{"formula": "hafnium molybdenum carbide HfMoC2", "sg": "R3m", "xc": "r2SCAN", "formation energy [eV per atom]": -0.53}